{"formula": "beryllium-doped HfO₂ in the polar Pca2_1 phase, Be on 3.12% of cation sites with compensating V_O on 1.56% of O sites", "case": "(111) layer biaxially strained by -2%, one Hf₃₁BeO₆₃ quasirandom cell, no configurational averaging", "xc": "r2SCAN+rVV10", "average transverse effective charge Z*T of Be [e]": 2.01, "average transverse effective charge Z*T of Hf [e]": 5.19, "average transverse effective charge Z*T of O [e]": -2.58}